Ti at the coincidence interface of Ir(111) with Ti(0001), most open Ir site, substitutional, solute density 1 per 1.02 nm², matching ratio 16:13 surface cells, θ = 13.9°, Ti strain of 2.7% and 2.7%
functional: DFT (r2SCAN)
remark: not checked against measurements; an idealized interface, with no sites tried inside the Ti; the interface's composition is only metastable
segregation energy relative to a substitutional site in bulk Ir (negative = favorable segregation): 1.66 eV

chromium at the coincidence-lattice interface of iridium (111) with the titanium-terminated (111) face of TiN, substituting at the most open Ir lattice site, areal density one solute per 1.02 nm², 16:13 cell matching, rotation angle 13.9°, TiN in-plane strains of 0.8% and 0.8%
functional: DFT (r2SCAN)
remark: not checked against measurements; an idealized interface, with no sites tried inside the TiN
segregation energy relative to a substitutional site in bulk Ir (negative = favorable segregation): 1.02 eV

In at the fcc Ir Σ5 (310)[001] symmetric tilt GB, Ir-site substitution at the loosest site, GB area per solute 0.94 nm²
functional: DFT (r2SCAN)
remark: this method missed its lab check
segregation energy relative to a substitutional site in bulk Ir (negative = favorable segregation): -1.15 eV

zirconium at the coincidence interface of iridium (111) with silicon-terminated 3C-SiC(111), substituting at the most open Ir lattice site, areal density one solute per 0.77 nm², 4:3 cell matching, rotation angle 30°, SiC in-plane strains of 1.9% and 1.9%
functional: DFT (r2SCAN)
remark: not checked against measurements; an idealized interface, with no sites tried inside the SiC
segregation energy relative to a substitutional site in bulk Ir (negative = favorable segregation): -0.85 eV

P at the coincidence interface of Ir(111) with Al-terminated α-Al2O3(0001), one solute atom per 0.77 nm², matched at 3:1 surface cells, rotated by 30°, Al2O3 strained by -1.1% and -1.1%
functional: RPBE
remark: not checked against measurements; an idealized interface, with no sites tried inside the Al2O3; the cell's two interfaces act on each other across the thin layer
minimum segregation energy over all sites, relative to a substitutional site in bulk Ir (negative if bound): -1.20 eV

Mo at the coherent interface of Ir(111) with Ru(0001), substituting for Ir 1.1 Å from the interface plane, one solute atom per 0.77 nm², matched at 1:1 surface cells, rotated by 0°, Ru strained by 0.5% and 0.5%
functional: DFT (r2SCAN)
remark: not checked against measurements; an idealized interface, with no sites tried inside the Ru
segregation energy relative to a substitutional site in bulk Ir (negative = favorable segregation): 0.43 eV

interfacial Mg in the Ir(111)/Ta-TaN(0001) coincidence interface (Ta-terminated TaN, WC structure type), interfacial solute density of one atom per 1.02 nm², 16:13 surface cells in coincidence at 13.9°, TaN side strained by 2.7% and 2.7%
functional: RPBE
remark: not checked against measurements; an idealized interface, with no sites tried inside the TaN
minimum segregation energy over all sites, relative to a substitutional site in bulk Ir (negative if bound): -0.20 eV

W at the Ir(111)/N-terminated wurtzite AlN(000-1) coincidence interface, substitution at the most compressed Ir site, coverage one solute per 0.77 nm², 4 and 3 surface cells matched, relative rotation 30°, AlN strained 1% and 1%
functional: DFT (r2SCAN)
remark: not checked against measurements; an idealized interface, with no sites tried inside the AlN
segregation energy relative to a substitutional site in bulk Ir (negative = favorable segregation): -0.13 eV